Simulation summary

- Ba1 In1 Sn1 Sr1 (Amm2): r2SCAN interband ε2 (3 eV) 9.8, interband ε2 (5 eV) 5.2
- ScZr2In (I4/mmm): r2SCAN interband ε2 (3 eV) 14, interband ε2 (5 eV) 6.4
- ZrTa3 (Cmmm): r2SCAN interband ε2 (3 eV) 14, interband ε2 (5 eV) 15
- Ga1 Mg3 Pd1 (Pmmn): r2SCAN interband ε2 (3 eV) 7.5, interband ε2 (5 eV) 3.2
- Hf2Ru5GeB2 (P4/mbm): r2SCAN interband ε2 (3 eV) 20, interband ε2 (5 eV) 13
- B2 Ru5 Ti1 W2 (P4/mbm): r2SCAN interband ε2 (0.5 eV) 7.4, interband ε2 (0.75 eV) 13, interband ε2 (1 eV) 24, interband ε2 (1.25 eV) 25, interband ε2 (1.5 eV) 26, interband ε2 (2 eV) 29
- Pt9Sn2Sb (P4/mmm): r2SCAN interband ε2 (0.5 eV) 20, interband ε2 (0.75 eV) 18, interband ε2 (1 eV) 18, interband ε2 (1.25 eV) 14, interband ε2 (1.5 eV) 15, interband ε2 (2 eV) 40
- FeCo (P4mm): r2SCAN interband ε2 (0.5 eV) 36, interband ε2 (0.75 eV) 24, interband ε2 (1 eV) 24, interband ε2 (1.25 eV) 16, interband ε2 (1.5 eV) 17, interband ε2 (2 eV) 16